When gallium-doped Si3Ge (P-4m2) with [Ga_Ge] = 1.5×10²¹ cm⁻³ (12.5% of that sublattice) (ordered alloy, periodic array of neutral dopants, at the undoped r2SCAN lattice, no spin-orbit coupling) is calculated with TASK on r2SCAN geometries (remark: not checked against measurements), the M_rms·V_cell for dopant scattering of holes (q = 0.81 Å⁻¹, states 0.34 eV from Ev) is 97 eV Å³.
When 2H-MoSe2 (P63/mmc) with As on 1% of the Se sites (3.2×10²⁰ cm⁻³) (bulk layered crystal, periodic array of neutral dopants, at the undoped r2SCAN+rVV10 lattice, no spin-orbit coupling) is calculated with r2SCAN on r2SCAN+rVV10 geometries (remark: not checked against measurements), the M_rms·V_cell for dopant scattering of holes (q = 0.44 Å⁻¹, states 0.25 eV from Ev) is 130 eV Å³.
We ran LAK on r2SCAN geometries on InP (F-43m) with a substitutional magnesium concentration of 1.2×10²¹ cm⁻³ (6.25% of the indium sublattice) (periodic array of neutral dopants, at the undoped r2SCAN+rVV10 lattice, no spin-orbit coupling) (remark: not checked against measurements) and found that its M_rms·V_cell for dopant scattering of holes (q = 0.76 Å⁻¹, states 0.25 eV from Ev) is 24 eV Å³.
When Al-doped SiGe (F-43m, 7.3×10²⁰ cm⁻³, 3.12% of Ge sites substituted) (ordered alloy, periodic array of neutral dopants, at the undoped r2SCAN lattice, no spin-orbit coupling) is calculated with HSE06 on r2SCAN geometries (remark: not checked against measurements), the M_rms·V_cell for dopant scattering of holes (q = 0.57 Å⁻¹, states 0.34 eV from Ev) is 62 eV Å³.
We ran r²SCAN on Si (Fd-3m) with Tl on 1.56% of the Si sites (7.7×10²⁰ cm⁻³) (periodic array of neutral dopants, at the undoped r2SCAN lattice, no spin-orbit coupling) (remark: not checked against measurements) and found that its M_rms·V_cell for dopant scattering of holes (q = 0.58 Å⁻¹, states 0.29 eV from Ev) is 140 eV Å³.
When 2H-WS2:Nb (P63/mmc, [Nb] = 7.7×10²⁰ cm⁻³, 4.17% of W sites) (bulk layered crystal, periodic array of neutral dopants, at the undoped r2SCAN+rVV10 lattice, no spin-orbit coupling) is calculated with r2SCAN on r2SCAN+rVV10 geometries (remark: not checked against measurements), the M_rms·V_cell for dopant scattering of holes (q = 0.66 Å⁻¹, states 0.67 eV from Ev) is 82 eV Å³.
When GaN (hexagonal, P63mc) with 2.78% Zn occupancy on the Ga site (1.2×10²¹ cm⁻³) (periodic array of neutral dopants, at the undoped r2SCAN lattice, no spin-orbit coupling) is calculated with r²SCAN (remark: not checked against measurements), the M_rms·V_cell for dopant scattering of holes (q = 0.61 Å⁻¹, states 0.17 eV from Ev) is 54 eV Å³.